Computed values

Calculations on an individual P atom on the (111) surface of Rh with PBEsol (remark: the same calculation in r2SCAN+rVV10 missed its lab check on barriers) yield a hopping diffusion barrier in the easiest direction of 0.440 eV.
Calculations on Ge–Si bond scission in aqueous GeH3-SiH3, a molecular model of SiGe, by H2O with the aid of H3PO4 (3 further explicit waters, etchant at 1 mol/L, direct path with no adduct) with PBE0-D3(BJ)/SMD//B3LYP-D4 (remark: this method missed its lab check) yield a Gibbs energy of the reactant complex relative to the separated reactants (25 °C) of 26.2 kJ/mol, a Gibbs energy of the transition state relative to the separated reactants (Ge-O forms, Ge-Si breaks and 2 H transfers, 25 °C) of 185.2 kJ/mol and a Gibbs energy of the product complex relative to the separated reactants (25 °C) of 36.9 kJ/mol.
Calculations on the gas-phase dissociative ionization e⁻ + CrO2H(NMe2) → CrO2H⁺ (rearranged) + NMe2 + 2 e⁻ with r²SCAN-D4//ωB97X-D3(BJ) (remark: not checked against measurements; the double hybrid and the other functionals disagree) yield a thermochemical threshold energy at 0 K of 11.18 eV.
With optB88-vdW//rev-vdW-DF2, we obtain for Ir(cyclo[CCH2CH2CHCHCH2CH2CH])(MeCp) adsorbed on Ir(100) (remark: the same calculation in rev-vdW-DF2 missed its lab check; an adsorbate's ring lies on the surface, and has nearly left its metal) a formation energy (against Ir(s), CH4(g) and H2(g)) of 10.43 eV.
With r²SCAN+rVV10//rev-vdW-DF2, we obtain for SiHCl3 adsorbed on Si-terminated PtSi(011) (axes b < a < c) with 17.7 Pt per nm² adsorbed beforehand (1.58 nm² cell) (remark: the same calculation in rev-vdW-DF2 missed its lab check on clean surfaces; an adsorbed state may be short-lived; it may split as it lands) an adsorption energy (negative if bound) of -0.83 eV.
Calculations on a surface Ti atom (bonded to 8 Si, and to Cl of the adsorbate; 0.1 Å above the adsorbate-free surface's top heavy atom; one of 2 alike) beside intact adsorbed MoOCl4 on bare C54-TiSi2(001) (coverage 0.64 per nm²) with r²SCAN ΔSCF on r²SCAN+rVV10 geometries (remark: its lab check passed, but had no case like this; the thin slab distorts; the surface is metastable, as it has a lower form; partly dissociated, with a bond stretched by over 18%; at best metastable, as a reacted form is lower; may include a change of magnetic state) yield a core-level Ti 2p3/2 binding-energy shift (relative to the substrate's own line) of 0.39 eV and a final-state (screening) part of the Ti 2p3/2 shift (relative to the substrate's own line) of -0.67 eV.
Calculations on SiI2N(CH3)2 adsorbed at the Si-terminated ZrSi2(021) surface, indexed with c < a < b with rev-vdW-DF2 (remark: this method missed its lab check; some starts fell apart, so it may be short-lived) yield a formation energy (against CH4(g), NH3(g), SiH4(g), HI(g) and H2(g)) of -1.61 eV.
Calculations on substitutional carbon on the oxygen site complexed with substitutional calcium on the hafnium site in monoclinic hafnium dioxide (charge -1, spin 1/2, on the O site with 3 Hf at a mean 2.08 Å, about C1 symmetry) with DD-PBE0 on HSE06 geometries yield a net spin on all the C atoms of 0.71 electrons, a net spin on all the Ca atoms of 0.00 electrons, a net spin on all the Hf atoms of 0.07 electrons and a net spin on all the O atoms of 0.21 electrons.
Calculations on substitutional zinc on the silicon site in zinc-blende SiGe (an ordered alloy, charge -1, spin 1/2, about Cs symmetry, nucleus: Si with 4 Ge at 2.40 to 2.41 Å, 6.05 Å from the atom with the most spin, mean of 2 alike) with r²SCAN on HSE06 geometries (remark: probably depends on the cell's size) yield a net spin on the atom (in its Voronoi cell) of 0.027 electrons.
With r²SCAN+rVV10, we obtain for polar orthorhombic (Pca21) HfO2 with Sc on 6.25% of the cation sites and compensating vacancies on 1.56% of the O sites (clamped to the polar phase's (001) plane at -2% biaxial strain, in its own lowest orientation, one quasi-random Hf30Sc2O63 cell) (remark: not checked against measurements) an energy relative to the polar Pca21 film of -25.8 meV per formula unit.
With rev-vdW-DF2, we obtain for SiH3CH3* → SiH2CH3* + H* on Si-terminated Mo3Si(110) with 17.7 Si/nm² preadsorbed (1.35 nm² cell) (remark: the search may have missed a lower arrangement of the layer) a Si-H distance in the transition state (breaking bond) of 1.75 Å, a magnitude of the transition state's imaginary frequency (rigid slab) of 189 cm-1, a net Bader charge on the adsorbate in the transition state of -0.24 e and a zero-point correction to the forward barrier of -0.07 eV.
Calculations on an O atom (bonded to 4 In; to 3 In and 1 Zn without the defect; 2.38 Å from the defect) at an O vacancy holding one H (charge -1; as H on metal; the missing O was bonded to 3 In and 1 Zn; nearest metals Zn at 1.7 Å, In at 1.9 Å, In at 2.7 Å, Zn at 3.1 Å and In at 3.2 Å) in amorphous In-Ga-Zn-O (In:Ga:Zn = 5:1:6) with HSE06 on r²SCAN geometries (remark: such values missed their lab check; a learned potential made the glass; metals trap two of the electrons, and in HSE06 such forms are almost never as stable as charge +1) yield a quadrupole coupling C_Q of ¹⁷O of 3.71 MHz.